First-principles data

Compound, Case, Theory, Remark, Result
gas-phase dissociation GeH3(NEtMe)⁺ → GeH2(NEtMe) + H⁺, -, ωB97M-V//ωB97X-D3(BJ), not checked against measurements, ΔE of dissociation at 0 K 9.17 eV
monoclinic (P21/c) HfO₂ with La on 6.25% and Ce on 3.12% of cation sites and compensating vacancies on 1.56% of O sites, "fully relaxed Hf₂₉La₂CeO₆₃ supercell, one special quasi-random structure", r2SCAN+rVV10, -, unit-cell angle β 98.2 °; volume/cation 34.99 Å³
"NH₂/NH-terminated amorphous Si₃N₄ (4.3 NH₂/nm², 4.3 NH/nm²)", "reaction N-H* + RuCpEt(CO)2 → N-Ru(C5H5)(CO)2* + C2H6 (RuCpEt(CO)2 = dicarbonyl(cyclopentadienyl)(ethyl)ruthenium), 1.16 nm² slab cell, gas phase at 10 Pa", transition-state theory on rev-vdW-DF2//r2SCAN+rVV10, this method missed its lab check on sticking probabilities; its edge-sharing tetrahedra may be unusually reactive; one patch of a glass that a learned potential made; the slab has a lower form; with estimated vibrations, log10 of the rate constant from the adsorbed state in s⁻¹ at 250 °C -8.7
diamond (carbon), "Br_C, defect charge of +1", HSE06 hybrid DFT, "from a small supercell, whose images affect the defect strongly", Br–C distance to the 3 nearest C neighbors 1.82 Å; distance between Br and its 4th closest C neighbour 1.94 Å